Computed values

compound	case	functional	remark	result
4H-SiC(0001):H (one H on every first-layer Si)	C atom (in C6H18HfN3; bonded to 3 H and N; one of 6 alike) of the adsorbed product of the step Si-H* + Hf(NMe2)4 → Si-Hf(NMe2)3* + HNMe2, coverage 1.02 per nm²	r²SCAN ΔSCF on r²SCAN+rVV10 geometries	not checked against measurements; the product may have lower forms	core-level C 1s binding-energy shift (relative to C bonded to 3 H and N in gaseous Hf(NMe2)4, a mean over 8 such atoms) 0.04 eV; initial-state part of the C 1s shift (relative to C bonded to 3 H and N in gaseous Hf(NMe2)4, a mean over 8 such atoms) 1.09 eV; final-state (screening) part of the C 1s shift (relative to C bonded to 3 H and N in gaseous Hf(NMe2)4, a mean over 8 such atoms) -1.05 eV
amorphous SiO<sub>2</sub> with 4.1 F atoms/nm²	C atom (bonded to 2 H, N and C; C-N 1.51 Å, C-C 1.52 Å) of intact adsorbed Hf(NEt2)4, coverage 0.69 per nm²	HSE06 ΔSCF on r²SCAN+rVV10 geometries	not checked against measurements; one small patch, and a learned potential made the glass; the surface is metastable, as it has a lower form	core-level C 1s binding-energy shift (relative to C bonded to 2 H, N and C in gaseous Hf(NEt2)4, a mean over 8 such atoms) 1.11 eV